monoclinic zirconium(IV) oxide in No. 14, Cl_O center, Wyckoff 4e, neighbour shell 3 × Zr + 1 × O, d_avg = 2.21 Å by r2SCAN → QTAIM charge of the Cl atom with the defect in the +1 charge state -0.69 e